Crystal	Case	Theory	Remark	Result
a-HfO2 (6.7 OH/nm²)	tetrakis(dimethylamido)hafnium adsorbed on a full inhibitor layer of butanoic acid (bound by nPrCOOH + OH* → C4H7O2* + H2O; 5.0 per nm²), less one molecule per cell,, A = 1.19 nm² per cell	transition-state theory on r2SCAN+rVV10	not checked against measurements; one patch of a glass that a learned potential made; with estimated vibrations	Arrhenius E_des for intact molecular desorption at 250 °C 0.75 eV; log10 of the pre-exponential for desorption of the adsorbed molecule without reaction, in s⁻¹, at 250 °C 19.1; common logarithm of k_des in s⁻¹ for the molecularly adsorbed species leaving intact at 150 °C 10.2; common logarithm of k_des in s⁻¹ for the molecularly adsorbed species leaving intact at 250 °C 11.9; common logarithm of k_des in s⁻¹ for the molecularly adsorbed species leaving intact at 350 °C 13.0
a-SiO2 (4.1 OH/nm²)	reaction [C8H18O3P]* + Mo(CO)6 → [C8H18O3P]Mo(CO)5* + CO at a full inhibitor layer of octylphosphonic acid (bound by OctPO3H2 + OH* → PC8H18O3* + H2O; 4.1 per nm²), less one molecule per cell,, 1.45 nm² periodic slab, gas held at 10 Pa	transition-state theory on r2SCAN+rVV10	not checked against measurements; an unconfirmed saddle; one patch of a glass that a learned potential made; the reference layer relaxed to a lower form; the slab has a lower form; with estimated vibrations	Arrhenius E_a of the reaction from the adsorbed state at 250 °C 1.84 eV; log10 of the attempt frequency for reaction from the adsorbed state in s⁻¹ at 250 °C 12.1; log10 of the forward rate constant from the adsorbed state (s⁻¹) at 250 °C -5.7; decadic logarithm of the reverse reaction rate constant, k in s⁻¹, at 250 °C 9.4; log10 of the reaction probability at 250 °C -18.6
TiN(100) (clean surface)	reaction Ru(EtCp)2 → C14H17Ru* + H* (by C-H scission, on the surface's metal atoms; Ru(EtCp)2 = bis(ethylcyclopentadienyl)ruthenium) at a full inhibitor layer of methanesulfonic acid (bound by MeSO3H → CH3SO3* + ½ H2; 5.6 per nm²), 1.78 nm² periodic slab, gas held at 10 Pa	transition-state theory on optB88-vdW//r2SCAN+rVV10	not checked against measurements; a surface atom is drawn up, over an unknown barrier; from a constrained structure, not a true saddle; its electronic state is in doubt; the final products' energy is unknown; with estimated vibrations	lg(r_net / s⁻¹) per site, competing pathways excluded, T = 150 °C -69.9; lg(r_net / s⁻¹) per site, competing pathways excluded, T = 250 °C -56.7; lg(r_net / s⁻¹) per site, competing pathways excluded, T = 350 °C -47.7
clean (111) surface of copper	reaction C5H7N2* + H2 → IMe + H* at a full inhibitor layer of 1,3-dimethylimidazol-2-ylidene (bound by IMe → C5H7N2* + ½ H2; 3.4 per nm²), 1.48 nm² periodic slab, gas held at 10 Pa	transition-state theory on optB88-vdW//r2SCAN+rVV10	r2SCAN+rVV10 missed its lab check on layers' densities and losses; a higher saddle may lie on the way	Arrhenius E_a of the reaction from the adsorbed state at 250 °C 0.99 eV; log10 of the forward rate constant from the adsorbed state (s⁻¹) at 250 °C 0.9; decadic logarithm of the reverse reaction rate constant, k in s⁻¹, at 250 °C -1.7; log10 of the reaction probability at 250 °C -11.4
clean (110) surface of tungsten	reaction Hf(MeCp)2Me(OMe) → Hf(MeCp)2(OMe)* + Me* (Hf(MeCp)2Me(OMe) = methoxo(methyl)bis(methylcyclopentadienyl)hafnium) at a full inhibitor layer of aniline (bound by aniline → C6H6N* + ½ H2; 2.7 per nm²), A = 1.48 nm² per cell	optB88-vdW//r2SCAN+rVV10	not checked against measurements; a product has no bond to the surface, and might desorb	reaction energy to the adsorbed products, relative to the separated reactants 1.90 eV
bare Ru(0001)	reaction C5H9O2* + H2O → tBuCOOH + OH* at a full inhibitor layer of pivalic acid (bound by tBuCOOH → C5H9O2* + ½ H2; 3.8 per nm²), 1.57 nm² cell	optB88-vdW//r2SCAN+rVV10	r2SCAN+rVV10 missed its lab check on layers' densities and losses	activation barrier from the adsorbed state 0.81 eV; transition-state level, with the zero of energy at the separated reactants -0.13 eV; reaction energy to the adsorbed products, relative to the separated reactants -0.16 eV; overall reaction energy, separated reactants to separated products 1.05 eV; overall energy change from isolated reactants to isolated products (with annealing of the surface) 0.82 eV; E_des of the gaseous product 1.21 eV
a-Al2O3 (7.2 OH/nm²)	reaction O-H* + Si3H8 → O-SiH(SiH3)2* + H2, 1.11 nm² periodic slab, gas held at 10 Pa	transition-state theory on rev-vdW-DF2//r2SCAN+rVV10	this method missed its lab check on sticking probabilities; a higher saddle may lie on the way; an unconfirmed saddle; an upper limit; from a constrained structure, not a true saddle; includes a surface proton's move; one patch of a glass that a learned potential made; other bonds change too; the slab has a lower form	log10 of the forward rate constant from the adsorbed state (s⁻¹) at 250 °C 1.6